Simulation summary

PET-MAD (a learned potential) run on Σ27(115) copper grain boundary with one carbon atom occupying interstice 1 and another occupying interstice 2 finished: segregation energy normalised per defect = -0.0661 eV, grain boundary formation energy = 0.65 J/m^2, excess volume Vex = 0.828 Å
DFT-r2SCAN run on boron dopant replacing silicon at film site 11, next to 7 Ti and 2 Si atoms, in sample 7 of an amorphous Ti₀.₅₀Si₀.₅₀ contact to silicon finished: volume increase due to the dopant = -7.97 Å³, energy change remaining after removal of the dopant = 0.00094 eV, size of the volume change retained after the dopant is taken out = 0.047 Å³
r2SCAN (CP2K, on a learned potential's structure) run on Σ3(111) GB in Cu with a vacancy at the large-volume site and S substituting for Cu at the small-volume site, in a 4× supercell finished: specific resistance γR = 0.7396 fΩ m²
PET-MAD (a learned potential) run on nitrogen diffusion via the Si⁰–Si²⁺–O pathway at the -2.0% strained SiO₂/Si(001) interface (model B, entry 30, d(Si–Si) = 2.37 Å, ∠Si–O–Si = 143°) finished: ΔE of the hop = 4.20 eV, migration barrier height ΔEm = 4.74 eV
r2SCAN (VASP, four layers) run on O/Al/Ag/Al(111) finished: O adatom adsorption energy (1/4 ML) = -4.62 eV, adsorption energy of oxygen on increasing the coverage from 1/4 to 1/2 ML = -4.98 eV, O adsorption energy (θ = 1/2 → 1 ML) = -5.59 eV, Δφ(θ = 1/4 ML) = -0.04 eV
PET-MAD (a learned potential) run on one hydrogen atom moving along the Be-Si³⁺-O linkage (Si⁰ replaced by Be) at the interface between Si(110) and SiO₂ (model H, entry 52, 2.31 Å Si-Si bond, 146° Si-O-Si angle) in the +1 charge state at +1.0% strain finished: formation energy (references: atom in bulk crystalline Si, host with the same charge) = -1.92 eV, ΔE of the hop = 1.06 eV
PET-MAD (a learned potential) run on Σ5(310) Mo GB with S_i at site 1 and S_Mo at the loose site finished: segregation energy normalised per defect = -1.94 eV, excess volume Vex = 1.83 Å
HSE06 + spin-orbit coupling run on B for Ge in the film (site 1, with 5 Ti and 1 Ge as neighbours) at a contact of amorphous Ti0.50(Si,Ge)0.50 on Si0.5Ge0.5, sample 13 finished: energy change on segregation from the bulk = -0.252 eV, n-SBH change = 0.152 eV
PET-MAD (a learned potential) run on arsenic jump along Si(1+)-Si(1+)-O in model A of the SiO₂/Si(110) interface (entry 29: Si-Si distance 2.38 Å, Si-O-Si angle 143°) with an applied strain of -1.2% finished: formation energy with respect to the atom in crystalline silicon = 3.00 eV, ΔE of the hop = 0.891 eV
a tunnelling model on HSE06 + spin-orbit coupling run on P-for-Si substitution at plane 3, site 1 (4-fold coordinated by Si) in a-Ti₀.₃₃Si₀.₆₇-on-Si contact sample 4 finished: log base 10 of the area-specific contact resistance in Ω cm² = -9.45
PET-MAD (a learned potential, unrelaxed) run on Sb_Si defect coordinated to 2 Ti and 3 Si at site 4 in plane 2 of Si/a-Ti₀.₅₀Si₀.₅₀ junction sample 23 finished: energy change on segregation from the bulk = -1.28 eV
PET-MAD (a learned potential) run on oxygen adsorbed on Nb(110) after dosing 30 L O₂ at 400 K finished: differential adsorption energy ΔE_diff of the last O adatoms = -4.93 eV, integral adsorption energy per O atom = -5.54 eV
the mean of r2SCAN and BEEF-vdW run on O₂ on Ti(0001) precovered with 3/4 ML O finished: dissociation barrier of O₂ = 0.00 eV, energy of dissociative adsorption of O₂ = -9.38 eV, surface work function φ prior to O₂ adsorption = 4.86 eV
r2SCAN (our DFT code, relaxing) run on (10-11) grain boundary in ruthenium with sulfur replacing the host atom at the compressed site finished: segregation energy normalised per defect = -1.33 eV, excess volume Vex = 0.903 Å, specific resistance γR = 0.8683 fΩ m²
OrbMol (a learned potential, on PBE0 structures) run on insertion reaction SiF(NH₂) + H₃Si–I → H₃Si–SiF(NH₂)–I finished: binding energy of the pre-reaction complex = 10.03 kJ/mol, barrier to insertion = 49.86 kJ/mol, ΔEr = -116.95 kJ/mol
OrbMol (a learned potential, on PBE0 structures) run on insertion reaction AlCl + H₃Si–Br → H₃Si–AlCl–Br finished: binding energy of the pre-reaction complex = 16.40 kJ/mol, barrier to insertion = 68.33 kJ/mol, ΔEr = -126.77 kJ/mol